## MgZrTe2 (P63/mmc), at 1 GPa
TM results
computed band gap: 0.24 eV